reaction Mo(C6H6)2* → Mo(cyclo[CCHCHCHCHCH])(C6H6)* + H* on Mo(110) precovered with 4.6 O per nm², cell cross-section 1.75 nm^2; harmonic transition-state theory on optB88-vdW//rev-vdW-DF2 (remark: the same calculation in rev-vdW-DF2 missed its lab check on clean surfaces' barriers; may be too fast, as any rise to the separated fragments isn't counted); log10 of the forward rate constant in s⁻¹ at 200 °C: 6.6; log10 of the forward rate constant in s⁻¹ at 300 °C: 7.8; log10 of the forward rate constant in s⁻¹ at 400 °C: 8.6
OH(a) → H(a) + O(a) on the (0001) face of ruthenium precovered with oxygen at 7.9 atoms/nm², cell cross-section 1.02 nm^2; harmonic transition-state theory on r2SCAN+rVV10//rev-vdW-DF2 (remark: the same calculation in rev-vdW-DF2 missed its lab check on clean surfaces' barriers); log10 of the forward rate constant in s⁻¹ at 200 °C: -0.6; log10 of the forward rate constant in s⁻¹ at 300 °C: 1.7; log10 of the forward rate constant in s⁻¹ at 400 °C: 3.4; base-10 logarithm of the per-site reverse rate constant in s⁻¹ at 300 °C and unit coverages: 2.6
bare tungsten(110), reaction [C5H14NSi]* + Ru(EtCp)2 → EtCp* + [C5H14NSi]Ru(EtCp)* (Ru(EtCp)2 = bis(ethylcyclopentadienyl)ruthenium) at a full inhibitor layer of (dimethylamino)trimethylsilane (bound by SiMe3(NMe2) → SiC5H14N* + ½ H2; 2.0 per nm²), lateral cell area 1.48 nm², under 10 Pa of gas; transition-state theory on rev-vdW-DF2//r2SCAN+rVV10 (remark: not checked against measurements; from a constrained structure, not a true saddle; the final products' energy is unknown; with estimated vibrations); log10 of the net rate per site in s⁻¹ at 150 °C, ignoring competing reactions: -55.9; log10 of the net rate per site in s⁻¹ at 250 °C, ignoring competing reactions: -45.6; log10 of the net rate per site in s⁻¹ at 350 °C, ignoring competing reactions: -38.5
the gas-phase dissociative electron attachment e⁻ + GaMe(NH2) → GaMe + NH2⁻; ωB97M-V//ωB97X-D3(BJ) (remark: not checked against measurements); thermodynamic energy threshold E_thr at 0 K: 1.38 eV
gaseous Si(SiH3)3, name: tris(silyl)silicon; ωB97M-V//ωB97X-D3(BJ); Si 3p component of the MO hosting the attached electron after geometry relaxation of the anion: 65 %; Si 3s component of the MO hosting the attached electron after geometry relaxation of the anion: 19 %; H 1s component of the MO hosting the attached electron after geometry relaxation of the anion: 13 %; √⟨r²⟩ of the excess-electron orbital at the anion's equilibrium structure: 2.0 Å
the gas-phase oxidative addition Ru(PhEt) + HI → RuH(PhEt)I, PhEt: ethylbenzene; ωB97X-V; Hirshfeld partial charge on the Ru atom of the first reactant: 0.20 e
the gas-phase dissociative ionization e⁻ + MoI2 → MoI + I⁺ + 2 e⁻; B2GP-PLYP-D3(BJ)//ωB97X-D3(BJ) (remark: not checked against measurements; includes a large, rough spin-orbit shift); thermodynamic energy threshold E_thr at 0 K: 12.94 eV
RuAl intermetallic (Pm-3m, #221), Cl diffusing interstitially, highest saddle point along the three-dimensional migration path, Cl adjacent to 3 Al and 2 Ru; r2SCAN meta-GGA; shortest Cl-Al interatomic distance: 2.09 Å; shortest Cl-Ru interatomic distance: 2.16 Å; distance from Cl to the nearest ideal Al lattice site: 1.52 Å; Cl hop length: 2.11 Å
hydroxylated monoclinic ZrO2(-111) facet bearing 4.5 bridging OH groups per square nanometer, inhibitor layer of pyridine (bound by pyridine → pyridine*), surface cell area 1.33 nm², 0.8 molecules nm⁻²; transition-state theory on rev-vdW-DF2//r2SCAN+rVV10 (remark: r2SCAN+rVV10 missed its lab check on layers' densities and losses; this layer may not form); lg(k_des/s⁻¹), molecular desorption, T = 150 °C: 6.0; lg(k_des/s⁻¹), molecular desorption, T = 250 °C: 8.1; lg(k_des/s⁻¹), molecular desorption, T = 350 °C: 9.5; lg(k_des/s⁻¹), molecular desorption, T = 450 °C: 10.5
bare amorphous Al2O3 substrate, surface Al atom (bonded to 3 O, and to S of the adsorbate; 0.2 Å below the adsorbate-free surface's top heavy atom) beside intact adsorbed H2S, at a coverage of 0.90/nm²; r2SCAN on r2SCAN+rVV10 geometries (remark: one small patch, and a learned potential made the glass; at best metastable, as a reacted form is lower); ground-state Bader charge of Al: 2.45 e; Bader atomic charge q(Al) in the core-hole final state, hole charge counted: 2.81 e
otherwise hydrogen-covered germanium (110) face, band of the Ge-H stretch of GeH bonded to three Ge (2 modes per cell) at the reacting site before the step Si2H6(g) → Si2H5* + H* (at two bonded surface atoms (bare Ge and bare Ge)), supercell cross-section 1.4 nm²; r2SCAN+rVV10 (remark: not checked against measurements; this method's intensities are noisy on Si and Ge, and weak ones by twofold or more); per-cell infrared absorption intensity for light polarized normal to the surface: 36 km/mol
wurtzite-structured Al0.75Sc0.25N(0001) thin film with zirconium (0001) top and bottom electrodes shorted together, 8-cation-layer film, minority cations ordered in zigzag chains, hcp-Zr electrodes strained to the film lattice, monodomain; RPBE on r2SCAN+rVV10 geometries (remark: the same calculation in HSE06 missed its lab check; an interface reacted); conduction-band offset from the electrode Fermi level (P away from the interface): 0.74 eV; electron barrier height for polarization directed toward the interface: 1.58 eV; hole SBH at the interface on the tail side of the polarization vector: 3.08 eV; φBp at the interface where P points from the film into the electrode: 2.24 eV
monoclinic HfO2(001) slab supported on non-crystalline SiO2, Hf atom (bonded to 6 O at 1.95 to 2.27 Å; 2.3 Å from the defect's centre; 1.4 Å into the monoclinic HfO2 from the interface) at an O vacancy (charge +2; 1.5 Å into the monoclinic HfO2 from the interface) in a stack; r2SCAN ΔSCF on HSE06 geometries (remark: atoms' shifts narrowly missed their lab check; one small model of the interface; the frozen core made Hf's shifts 21% too large in test molecules); change in the same atom's Hf 4f binding energy on introducing the defect: 0.86 eV
Hf0.5Zr0.5O2 with the monoclinic P21/c structure, La acceptors on 6.25% of the cation sublattice, O-site vacancies (1.56%) providing charge compensation, εxx = εyy = -1% referred to the polar phase's (001) plane, this phase's own lowest-energy orientation, one SQS realization, Hf15Zr15La2O63; DFT-LDA (remark: not checked against measurements); energy relative to the polar orthorhombic Pca2_1 film: -8.0 meV per formula unit
gaseous GaF3(C2H4), name: (ethylene)trifluorogallium; binary-encounter-Bethe (BEB) theory on Hartree-Fock orbitals with an ωB97M-V threshold (remark: not checked against measurements); peak electron-impact total ionization cross section (TICS): 9.56 Å²; peak position of the electron-impact ionization cross section: 106 eV
Li2AgIn intermetallic (F-43m, #216), single-crystalline, (111) top surface, I ∥ [10-1], specularity parameter p = 0 at all surfaces; r2SCAN + a Boltzmann size-effect model (remark: not checked against measurements; its bulk resistivity comes from a calculation that missed its lab check); ρ(295 K) of a square wire, w = h = 5 nm: 28.2 μΩ-cm; ρ(295 K) of a square wire, w = h = 10 nm: 17.8 μΩ-cm; ρ(295 K) of a square wire, w = h = 20 nm: 12.6 μΩ-cm
isolated neutral Na–Au diatomic system, lowest-energy electronic state found; scalar-relativistic r2SCAN; HOMO energy at 2 Å: -5.05 eV; HOMO energy at 2.2 Å: -4.93 eV
vacant O site in amorphous In–Ga oxide (In:Ga = 3:1), simulation cell of 180 atoms, sample ID 5; r2SCAN meta-GGA (remark: a learned potential made the glass; not checked against measurements; the RPA puts such levels lower in energy; corrected for the glass's own relaxation; the neutral vacancy may ionise in a larger cell); defect level +2/0 below EC (positive = below the CBM), with each charge state at its minimum-energy site: -0.74 eV
wurtzite AlN with Li on 8.33% of the cation sites and Si on 16.7% of the cation sites, stress-free, one quasi-random Al36Si8Li4N48 cell, single domain; GGA-PBEsol (remark: the same calculation in r2SCAN+rVV10 missed its lab check); piezoelectric coefficient d33: 5.6 pm/V; piezoelectric coefficient d31: -2.3 pm/V; piezoelectric coefficient d15: -3.1 pm/V; d33,f piezo coefficient of a clamped thin film (c-axis direction): 4.31 pm/V
Si-doped monoclinic Hf0.5Zr0.5O2 (P21/c) with 6.25% of cation sites doped and uncompensated O vacancies on 3.12% of O sites, fully relaxed Hf15Zr15Si2O62 supercell, one special quasi-random structure; r2SCAN meta-GGA (remark: not checked against measurements; the polar phase is strongly distorted); energy referenced to the polar Pca21 structure: -39.4 meV per formula unit
Si(100)-(2×1) with the dangling bond of every dimer atom saturated by one H, O atom (in CO2; bonded to C) of reacted CO2 (inserted into a surface Si-Si bond), at a coverage of 0.85/nm²; r2SCAN on r2SCAN+rVV10 geometries (remark: other products may be lower; less sure, as electrons probably drifted into a level that the hole pulls down); Bader atomic charge q(O) in the core-hole final state, hole charge counted: -0.67 e; core-hole-induced increase in the adsorbate's Bader electron count (overestimates CT): 0.46
H2SO4-promoted aqueous-phase hydrolysis of the Si-O linkage in the Si(OH)3-OSiH3 cluster representing SiO2, 3 more waters included explicitly, 1 mol dm⁻³ etchant with its components already associated, proceeds associatively; r2SCAN-D4/SMD//B3LYP-D4 (remark: this method missed its lab check); ΔG‡ at 25 °C (maximum rise in G from the reactants or any prior minimum): 70.0 kJ mol⁻¹; log10(k_Eyring/s⁻¹) per bond at 25 °C with 1 mol/L pre-associated etchant: 0.5
Y-substituted Al0.67Sc0.33N in the layered hexagonal phase, kept flat, with Y at 8.33% cation-site occupancy, pinned to the wurtzite polymorph's (0001) surface mesh, biaxial in-plane strain of +3%, cation disorder from a single Al28Sc16Y4N48 SQS; HSE06 on r2SCAN+rVV10 geometries (remark: not checked against measurements); highest occupied eigenvalue with the wurtzite film's set to zero (anion alignment): 0.77 eV; anion-aligned CBM shift from the wurtzite film: -0.56 eV
bare amorphous InGaZnO4 substrate, surface Zn atom (bonded to 3 O, and to O of the adsorbate; 1.6 Å below the adsorbate-free surface's top heavy atom) beside reacted hexafluoroacetylacetone (enol) (split into C5HF6O2 (on In and Zn) and H (on O)), at a coverage of 0.86/nm²; r2SCAN ΔSCF on r2SCAN+rVV10 geometries (remark: its lab check passed, but had no case like this; one small patch, and a learned potential made the glass; its calibration, in a metal, may not carry over; other products may be lower); Zn 2p3/2 XPS binding energy referred to the vacuum level of the surface before adsorption and calibrated to a single measured peak: 1027.53 eV